Task: estimate the PBEsol result for NbRuCo in P6₃/mmc.
Answer: atomic volume 13 A^3/atom